DFT results

formula	space group	theory	result
HfTaPd6	P63/mmc	r²SCAN	n(Hf 5d) per atom summed over filled states 2.8; occupied Hf 5d band center relative to the Fermi level -3.88 eV; n(Ta 5d) per atom summed over filled states 3.7; occupied Ta 5d band center relative to the Fermi level -3.45 eV; n(Pd 4d) per atom summed over filled states 9.2; occupied Pd 4d band center relative to the Fermi level -3.87 eV
TiSeS	#160	r2SCAN+rVV10	ħω_p 1.35 eV; r.m.s. Fermi speed 3.31 ×10⁵ m/s; ρλ 103 ×10⁻¹⁶ Ω m²; minimum unscreened plasma frequency 0.45 eV; largest principal plasma frequency 1.62 eV; resistivity–mean free path product along the best axis 74.9 ×10⁻¹⁶ Ω m²